compound	case	functional	remark	bond distance R(I–Si) [angstrom]	vertical distance above the highest heavy atom of the adsorbate-free surface [angstrom]
Ru(0001), with a quarter layer of O in hcp hollows (2×2)	I atom (bonded to Si) of intact adsorbed SiI4, coverage 0.99 per nm²	r2SCAN+rVV10	at best metastable, as a reacted form is lower	2.52	4.3